1. Cu3SbS4 [Pmn2_1], Ta atom occupying a Sb lattice site, substitution level 1/4: HSEsol average DOS within approximately ±0.4 eV of the Fermi level 0.015 states/eV per atom
2. CaScPt2Al [I-4m2]: PBEsol average DOS within approximately ±0.2 eV of the Fermi level 0.543 states/eV per atom, G_VRH 26.70 GPa, polycrystalline Young's modulus (Hill) 73.75 GPa, second-order elastic constant C11 119.0 GPa, second-order elastic constant C12 89.61 GPa, second-order elastic constant C13 87.28 GPa
3. Be12Au [I4/mmm]: PBEsol average DOS within approximately ±0.4 eV of the Fermi level 0.234 states/eV per atom
4. FeCo3 [P-3m1]: PBEsol+DMFT maximum PM-phase persistent d-shell moment 0.636 μ_B, max. instantaneous d moment 1.892 μ_B